| Formula | Symmetry | Theory | Lattice constant a [Å] | Lattice constant c [Å] |
|---|---|---|---|---|
| trigonal Mo2Hf2C3Si | P3m1 | r²SCAN | 3.192 | 22.93 |
| NaTl2MnCl6 | I4/m | r²SCAN | 6.920 | 10.77 |